Calculated properties

Task: estimate the PBEsol result for Cu₂SnSeTe₂ in No. 36.
Answer: ΔE_f -0.12 eV per atom

Task: estimate the r2SCAN result for LiNi₂IO₆ in No. 146.
Answer: calculated minimum direct band gap 1.871 eV

Task: estimate the PBE0 result for ordered RbSe₀.₇₅S₀.₂₅ in No. 156.
Answer: lowest zone-center optical phonon frequency (negative if imaginary) 35.47 cm-1

Q: What does r2SCAN+SOC give for TiTa₂WN₄ in No. 156?
A: The density of electronic states g(E) within roughly 0.2 eV on either side of the Fermi level is 0.247 states/eV per atom.